{"compound": "Ac2 Br2 S1 Se1", "space_group": "P4̄m2", "system": "biaxial ε∥ = +1.5%, (001) plane", "method": "PBEsol+SOC", "atomic volume [Å^3/atom]": 32.5}
{"compound": "N3 Nb2 Zr1", "space_group": "P4/nmm", "method": "r²SCAN", "atomic volume [Å^3/atom]": 11.2}